GaAlBN3 in P3m1, no. 156, external pressure of 6 GPa by LAK → electron effective mass 0.42 electron masses
AlB5N4P2 in Amm2, no. 38, external pressure of 4.5 GPa by PBE+D3(BJ) → electron effective mass 0.21 electron masses
Li2TaNbO6 in R3, no. 146, under biaxial strain of +2.4% in the (0001) plane by LDA (remark: doubtful) → electron effective mass 1.26 electron masses
Ga4AlP5 in R3m, -2.25% biaxial strain in the (0001) plane by LDA → electron effective mass 0.35 electron masses
InAl2GaS6 in R3, no. 146, under biaxial strain of +1.2% in the (11-20) plane by revPBE → electron effective mass 0.16 electron masses
ZnSiO3 in R32, no. 155 by GGA-PBEsol → electron effective mass 0.32 electron masses
ThGeO4 in I41/a, no. 88, under biaxial strain of +1.5% in the (001) plane by r²SCAN → electron effective mass 0.65 electron masses
Sc6InN7 in C2/m by r2SCAN+rVV10 → electron effective mass 0.36 electron masses
Zn2GeSnO6 in R3, no. 146 by GGA-PBEsol → electron effective mass 0.20 electron masses
InAlN2 in Pmn21, -1.5% biaxial strain in the (001) plane by PBE+D3(BJ) → electron effective mass 0.18 electron masses
t-ZrO2, +4.5% shear deformation between [001] and [100] by AM05 → electron effective mass 0.77 electron masses
HfZr3O8 in Pmmm, no. 47, external pressure of 6 GPa by GGA-PBE → electron effective mass 0.82 electron masses
KScHf2O6 in Amm2, no. 38 by r²SCAN (remark: doubtful) → electron effective mass 2.27 electron masses
Ge2SnSiO8 in Immm, no. 71, under biaxial strain of -1.6% in the (010) plane by GGA-PBEsol → electron effective mass 0.28 electron masses
La4HfTi3O14 in R-3m, no. 166, under biaxial strain of -2.4% in the (0001) plane by GGA-PBE (remark: doubtful) → electron effective mass 1.23 electron masses
MoSeTe in P-6m2, no. 187 by PBE+D3(BJ) (remark: doubtful) → electron effective mass 0.48 electron masses
BaSrZrTiO6 in Pmmm, no. 47 by GGA-PBEsol → electron effective mass 0.59 electron masses
Mg4As2O9 in P-3, no. 147, external pressure of 4 GPa by r²SCAN → electron effective mass 0.40 electron masses
Ba2HfZrO6 in Fm-3m, no. 225, biaxially strained by -3% in the (001) plane, cell otherwise fixed by GGA-PBE → electron effective mass 0.44 electron masses
SnSi4C5 in R3m, no. 160, under biaxial strain of +2% in the (10-10) plane by GFN1-xTB (tight binding) (remark: doubtful) → electron effective mass 0.48 electron masses
Pb2SnTiO6 in Pmm2, no. 25, biaxially strained by +1.6% in the (001) plane, cell otherwise fixed by LDA → electron effective mass 0.77 electron masses
Rb4Si2GeCS2 in Cm, no. 8 by GLLB-SC → electron effective mass 0.80 electron masses
In2SeS in P-6m2, no. 187, under biaxial strain of +0.8% in the (0001) plane by PBE+D3 (remark: doubtful: the gap is so narrow that the bands may be inverted) → electron effective mass 0.07 electron masses
SiSbAsO7 in P63, no. 173, external pressure of 5 GPa by rev-vdW-DF2 → electron effective mass 0.46 electron masses